Calculated properties

rev-vdW-DF2 gives SiH2Cl2* on Si-terminated tetragonal WSi2(112) with O* preadsorbed at 12.9 nm⁻² (1.24 nm² cell) (remark: the surface itself rearranges; may include a further rebuilding of the surface) a longest Cl-Si bond length within the adsorbate of 2.08 Å and a Si-H bond length within the adsorbate of 1.48 Å.